| compound | symmetry | method | result |
|---|---|---|---|
| Ir₃ZrSi₂ | C2/m, no. 12 | DFT-r2SCAN | resistivity times mean free path along worst axis 50.2 ×10⁻¹⁶ Ω m² |
| RhHo₂Si₃ | P6₃/mmc, no. 194 | DFT-r2SCAN | resistivity times mean free path along worst axis 34.8 ×10⁻¹⁶ Ω m² |
| AuCuLaSi₂ | I4̄m2, no. 119 | DFT-r2SCAN | resistivity times mean free path along worst axis 18.4 ×10⁻¹⁶ Ω m² |
| InAuMgCa | Cmc2₁, no. 36 | DFT-r2SCAN | resistivity times mean free path along worst axis 24.5 ×10⁻¹⁶ Ω m² |
| Lu5Pt3 | P63/mcm | DFT-r2SCAN | resistivity times mean free path along worst axis 24.3 ×10⁻¹⁶ Ω m² |
| Ga₂Zn₂Pt₂Mg | R3̄m, no. 166 | DFT-r2SCAN | resistivity times mean free path along worst axis 40.9 ×10⁻¹⁶ Ω m² |
| SnCu₂Pd₆ | C2/m, no. 12 | DFT-r2SCAN | resistivity times mean free path along worst axis 19.1 ×10⁻¹⁶ Ω m² |
| CaMg2Pt | Pnma | DFT-r2SCAN | resistivity times mean free path along worst axis 21.4 ×10⁻¹⁶ Ω m² |
| MoWNb | I4mm, no. 107 | DFT-r2SCAN | resistivity times mean free path along worst axis 11.6 ×10⁻¹⁶ Ω m² |
| tetragonal CoSe | P4/nmm | r2SCAN+rVV10 | resistivity times mean free path along worst axis 38.6 ×10⁻¹⁶ Ω m² |
| LaYPd4Ge2 | P-6m2 | DFT-r2SCAN | resistivity times mean free path along worst axis 19.8 ×10⁻¹⁶ Ω m² |
| LaPtSn3 | Cmmm | DFT-r2SCAN | resistivity times mean free path along worst axis 82.7 ×10⁻¹⁶ Ω m² |
| Pt₇Ba₃B₂ | R3̄m, no. 166 | DFT-r2SCAN | resistivity times mean free path along worst axis 45.1 ×10⁻¹⁶ Ω m² |
| Ta7Te12 | C2/m | r2SCAN+rVV10 | resistivity times mean free path along worst axis 146 ×10⁻¹⁶ Ω m²; spin polarisation of current 26 % |
| Zn₂AgCa₅ | I4/mcm, no. 140 | DFT-r2SCAN | resistivity times mean free path along worst axis 22.2 ×10⁻¹⁶ Ω m² |
| Ni4CuAl3 | P4/mmm | DFT-r2SCAN | resistivity times mean free path along worst axis 10.2 ×10⁻¹⁶ Ω m² |
| AlAu₃Sr₃ | C2/m, no. 12 | DFT-r2SCAN | resistivity times mean free path along worst axis 49.8 ×10⁻¹⁶ Ω m² |
| ordered Ta₁.₅Nb₁.₅Pd | C2/m, no. 12 | DFT-r2SCAN | resistivity times mean free path along worst axis 12.7 ×10⁻¹⁶ Ω m² |
| Ti₂Se | C2/m, no. 12 | DFT-r2SCAN | resistivity times mean free path along worst axis 87.2 ×10⁻¹⁶ Ω m² |
| Ni₉Fe₂Ta | P4/mmm, no. 123 | DFT-r2SCAN | resistivity times mean free path along worst axis 155 ×10⁻¹⁶ Ω m² |
| Cu₄TiHf₂Si₄ | Immm, no. 71 | DFT-r2SCAN | resistivity times mean free path along worst axis 20.8 ×10⁻¹⁶ Ω m² |
| Rh₆CaSb₃As | P6̄m2, no. 187 | DFT-r2SCAN | resistivity times mean free path along worst axis 19.7 ×10⁻¹⁶ Ω m² |
| Ir₅WMg₂B₂ | P4/mbm, no. 127 | DFT-r2SCAN | resistivity times mean free path along worst axis 45.5 ×10⁻¹⁶ Ω m² |
| Pa2Pt4BeSi3 | P-4m2 | DFT-r2SCAN | resistivity times mean free path along worst axis 54.3 ×10⁻¹⁶ Ω m² |
| ZnAg₂Ba | R3̄m, no. 166 | DFT-r2SCAN | resistivity times mean free path along worst axis 29.2 ×10⁻¹⁶ Ω m² |
| SrY5Ag6 | Cmmm | DFT-r2SCAN | resistivity times mean free path along worst axis 16.5 ×10⁻¹⁶ Ω m² |
| InNb₂Ta | P4/mmm, no. 123 | DFT-r2SCAN | resistivity times mean free path along worst axis 23.6 ×10⁻¹⁶ Ω m² |
| Ba2Pd2Ga | C2/c | DFT-r2SCAN | resistivity times mean free path along worst axis 83.4 ×10⁻¹⁶ Ω m² |
| Ga₂Zn₁₇ | R3̄m, no. 166 | DFT-r2SCAN | resistivity times mean free path along worst axis 13.8 ×10⁻¹⁶ Ω m² |
| CuFeV | Cmcm, no. 63 | DFT-r2SCAN | resistivity times mean free path along worst axis 18.9 ×10⁻¹⁶ Ω m²; spin polarisation of current -10 % |
| BeRuTa | P6̄2m, no. 189 | DFT-r2SCAN | resistivity times mean free path along worst axis 41.6 ×10⁻¹⁶ Ω m² |
| Ru₅CrZr₆ | Immm, no. 71 | DFT-r2SCAN | resistivity times mean free path along worst axis 23.0 ×10⁻¹⁶ Ω m²; spin polarisation of current 25 % |